When an ordered monolayer of the carboxylic acid C13H10O2 (R-COOH → RCOO* + H*, R = biphenyl-4-yl, H* on a surface anion) on bare wurtzite ZnO(10-10) (2.98 molecules per nm², 1 per cell) is calculated with BEEF-vdW on rev-vdW-DF2 geometries (remark: this kind of calculation missed its lab check; such changes were mostly too negative), the coating-induced work function change Δφ from the vacuum level shift under flat-band conditions is -1.02 eV.

We ran optB88-vdW on rev-vdW-DF2 geometries on an ordered monolayer of the sulfonic acid C10H5F17O3S (R-SO3H → RSO3* + ½ H2, R = 1H,1H,2H,2H-perfluorodecyl) on bare Ag(111) (2.32 molecules per nm², 1 per cell) (remark: this kind of calculation missed its lab check; such changes were mostly too negative; noisy by about 0.05 eV) and found that its change in work function after coating (Δφ) is 0.84 eV.

When an ordered monolayer of the alkyne C12H5F17 (R-C≡CH → RCC* + ½ H2, R = 1H,1H,2H,2H-perfluorodecyl) on pristine (111) facet of Pt (surface density 3.75 molecules per nm², 1 in each cell) is calculated with r²SCAN+rVV10 on rev-vdW-DF2 geometries (remark: this kind of calculation missed its lab check; such changes were mostly too negative), the change in work function after coating (Δφ) is -0.52 eV.

We ran rev-vdW-DF2 on an ordered monolayer of the phosphonic acid C11H23O3P (R-PO(OH)2 → RPO3H* + H*, R = undec-10-enyl, H* on a surface anion) on (001) face of bare monoclinic WO3 (surface density 1.84 molecules per nm², 1 in each cell) (remark: this kind of calculation missed its lab check; such changes were mostly too negative; protons moved, so the layer isn't quite the equation's product) and found that its coating-induced work function change Δφ from the vacuum level shift under flat-band conditions is -0.99 eV.